face-centered cubic Al, vanadium–vacancy pair moving on the aluminum sublattice, path: the lowest for long-range travel
functional: RPBE
remark: the same calculation in PBEsol missed its lab check
lowest principal value of the elastic dipole difference, saddle point minus orientation-averaged ground state (positive = expansive): -0.8 eV
intermediate principal value of the saddle-point elastic dipole tensor relative to the orientation-averaged ground state (positive = expansive): 2.2 eV
highest principal value of the activation elastic dipole tensor (saddle point minus orientation-averaged ground state, positive for expansion): 7.7 eV